Calculated properties

Ca2MgH6 (space group P-3m1) / PBEsol / formation energy -0.46 eV per atom
Ti3Sn (space group Pmmn) / MACE-MPA-0 (machine-learned potential) / formation energy -0.30 eV per atom
W2B (space group I4/mcm) / HSE06 / formation energy -0.27 eV per atom [experiment: formation enthalpy = -65.3 kJ/mol, or -0.226 eV/atom (tetragonal C16 CuAl2-type, 298 K)]
FeAuGa2 (space group Pmma, #51) / PBEsol / formation energy -0.11 eV per atom
Ge2AsP (space group Amm2, #38), 3:3 superlattice / SOGGA / formation energy -0.01 eV per atom
La2AgPb (space group Fm-3m, #225) / revTPSS (remark: doubtful: it includes the strain energy of another functional's geometry) / formation energy -0.43 eV per atom
Ta3Ag (space group P4/mmm) / BEEF-vdW / formation energy 0.25 eV per atom
HfSc2Au (space group P4/mmm) / BEEF-vdW / formation energy -0.35 eV per atom